According to rev-vdW-DF2, a substitutional Zn impurity at a lattice site 3.6 Å beneath the (100) surface of Cu has a height of Zn above the clean surface's top atoms of -3.52 Å, a displacement of Zn from the lattice site of 0.03 Å, a distance from Zn to the nearest Cu of 2.56 Å, a Bader charge of Zn of 0.22 e and a largest displacement of a host atom of 0.06 Å. According to rev-vdW-DF2, the N-terminated ε-TaN(10-11) surface with one N atom 0.8 Å below it replaced by Zn (Zn shifts off the site during geometry optimization) has a height of Zn above the clean surface's top atoms of 0.71 Å, a displacement of Zn from the lattice site of 1.66 Å, a distance from Zn to the nearest N of 2.19 Å, a distance from Zn to the nearest Ta of 2.65 Å, a Bader charge of Zn of -0.16 e and a largest displacement of a host atom of 0.15 Å.